Calculated properties

α-cristobalite SiO$_2$(101) surface with 4.9 single silanol groups per nm², band of the bend of OH bonded to Zn (one mode per cell) at the reacting site before the step Zn-O-H* + HfCl4 → Zn-O-HfCl3* + HCl (earlier: ZnMe2 binds at O-H and loses Me as CH4, then H2O replaces the grafted group's Me with OH, releasing CH4), 1.6 nm² cell by rev-vdW-DF2 (remark: not checked against measurements) => infrared intensity (per cell, field normal to the surface) 18 km/mol